Calculated properties

formula; space group; case; functional; remark; surface energy per unit area [J/m²]; experimental value
TiAl (titanium monoaluminide); P-6m2; (11-20) facet, 7.1 Å film; MACE-MPA-0 (machine-learned potential); -; 1.55; -
(010) BaNCSCl surface; P21/m; 4.6 Å film; PET-OMAD-S (machine-learned potential); -; 0.19; -
Sr2F3Cl; R3m; (11-20) surface, 8.3 Å film; PBEsol+D3(BJ); -; 0.72; -
(11-20) PbCdS2 surface; R-3m; 6.0 Å film; PET-MAD-S 1.6 (machine-learned potential); -; 0.58; -
CdZn2S2Se; Imm2; (100) surface, 7.9 Å film; AM05; doubtful: it includes the strain energy of another functional's geometry; 0.38; -
(100) Cu3BrI2 surface; Imm2; 4.2 Å film; DFT (PBE); -; 0.05; -
(110) rutile titania surface; P42/mnm; 6.4 Å film; DFT (r2SCAN); doubtful: it includes the strain energy of another functional's geometry; 0.52; TiO2 (rutile, P42/mnm): mean surface energy = 2.2 J/m² (surface enthalpy)
(11-20) 6R-calcium disilicide surface; R-3m; 7.8 Å film; DFT (r2SCAN); doubtful: it includes the strain energy of another functional's geometry; 0.99; -